Computed values

formula, symmetry, system, method, remark, result
CsAg3Se2, C2/m, "neutral Ag vacancy (next to 7 Ag and 3 Se), 36-atom cell, from the pure elements", LDA, doubtful: it includes the strain energy of another functional's geometry, formation enthalpy 0.74 eV
trigonal Zr₈NO₂, P-3m1, -, r2SCAN+D3(BJ), -, density of states N(E) averaged over approximately EF ± 0.4 eV 0.704 states/eV per atom
Ga4Al4P5As3, Pmm2, "neutral P-on-Ga antisite (site 2 of 4), 32-atom cell", LDA, doubtful, total spin moment ms of the cell 0.012 μ_B
monoclinic HfTeSe₄, C2/m, "neutral V_Te, 36-atom cell, from the pure elements", r2SCAN+D3(BJ), "doubtful: the cell, or its vacuum, may be too small for this result", formation enthalpy 1.45 eV
cubic ZrCd₃, Pm-3m, "(111) surface, 12.5 Å film", PBEsol, -, γ_surf 1.25 J/m2
BaCa5As6, Amm2, -, PBEsol, -, enthalpy of formation -1.05 eV atom⁻¹
hexagonal Zr₂Cr₃Si, P6₃/mmc, "Mn_Cr, 1 in 18", LDA, doubtful: it includes the strain energy of another functional's geometry, ΔE_sub -0.41 eV
Ruddlesden–Popper Sr3Ti2O7, I4/mmm, "Br substituting for O (site 2 of 3), 1 in 14", MACE-MPA-0 (machine-learned potential), -, ΔE_sub 2.73 eV
rhombohedral Sr₂AuAl, R3m, "neutral Al_Au, 52-atom cell, from the pure elements", LDA, doubtful: it includes the strain energy of another functional's geometry, formation enthalpy 1.13 eV
Hf3Ti5N8, R-3m, -, r2SCAN, -, a-axis length 3.079 Å; unit-cell edge length c 60.20 Å
Pb5Sn2Se7, P-1, "Sb substituting for Sn, 1 in 4", PBEsol, -, computed gap between the highest occupied and lowest unoccupied levels 0.000 eV
monoclinic Cs₂Na₃LiAs₂, Pm, "Pb_Na (next to 3 As, 1 Li and 2 Na), 1 in 12", r2SCAN, "doubtful: the moment doesn't fit the electron count, so bands are partly filled on this k-mesh", total spin moment ms of the cell 0.750 μ_B; largest local magnetic moment (spin contribution) 0.145 μ_B
B19′ TiPd, -, "(010) surface, 11.3 Å film", r2SCAN, -, electron work function 4.17 eV
Sr2Au4InGa3, P-4m2, "neutral Ga vacancy (4-fold site), 30-atom cell", vdW-DF-cx, -, density of states N(E) averaged over approximately EF ± 0.4 eV 0.458 states/eV per atom
tetragonal YScCu, P4/nmm, "(101) surface, 11.1 Å film", PBEsol, -, γ_surf 1.35 J/m2
MnCoFe2Pd6Ni6, I4mm, -, PBEsol, -, density of states N(E) averaged over approximately EF ± 0.4 eV 1.032 states/eV per atom; DOS spin polarization near EF -54.41 %; largest local magnetic moment (spin contribution) 3.427 μ_B; mixing energy relative to MnFePd₃Ni₃ and CoFePd₃Ni₃ in the P4mm structure -0.545 meV/atom
rhombohedral BaMgCu₂, R-3m, "(11-20) surface, 9.0 Å film", HSE12s, -, computed energy band gap 0.00 eV
monoclinic Mg₂Cd₃ZnTe₆, Cm, "neutral Zn_Mg (site 2 of 2), 36-atom cell, from the pure elements", PBEsol, -, formation enthalpy 0.94 eV
triclinic iron dititanate (FeTi₂O₅), P-1, -, BEEF-vdW, -, computed width of the largest electronic gap close to EF 0.508 eV; computed gap between the highest occupied and lowest unoccupied levels 0.251 eV
HfZrSeO5, Pm, -, rev-vdW-DF2, -, volume 13.4 Å³ per atom
cubic Ba₂ScPbO₆, Fm-3m, -, HSEsol, -, density of states N(E) averaged over approximately EF ± 0.4 eV 0.637 states/eV per atom
RuIrCu, -, "(101)-oriented film, about 10 Å thick, with Rh for the outermost Cu", PBEsol, -, density of states N(E) averaged over approximately EF ± 0.2 eV 1.076 states/eV per atom
hexagonal ScAgGa, P-6m2, "Pd_Ag, 16.7% Pd", PBEsol, -, density of states N(E) averaged over approximately EF ± 0.4 eV 0.629 states/eV per atom
rhombohedral ordered Mg₀.₈Zn₀.₂Se, R3m, "(11-20) surface, 4.1 Å film", LDA, -, electron affinity 3.45 eV